Computed values

- Cd3Zn2S5 in No. 8: PBE lattice constant a 13.40 Å, lattice constant b 4.031 Å, length of lattice vector c 9.952 Å, D_calc 4.440 g/cm³, ⟨d_NN⟩ 2.440 Å, lattice parameter β (conventional cell) 119.0 °
- inverse spinel Mg2SnO4 in Imma, Ga substituting for Sn, 1 in 4: r²SCAN+rVV10 (remark: doubtful: it includes the strain energy of another functional's geometry) substitution energy E_sub 1.97 eV
- SnSi2 in I41/amd, (101) surface, 4.0 Å film, hydrogen-capped: r2SCAN electron affinity 3.43 eV
- Y2O3(0001) surface in No. 167, 7.6-Å-thick slab: PBE E_vac − E_VBM 3.95 eV